* anti-NiAs-type NbN: optB88-vdW (remark: doubtful: it includes the strain energy of another functional's geometry) heat of formation -1.34 eV/atom [observed: NbN (phase not stated): formation enthalpy = -59 kcal/mol (298 K)]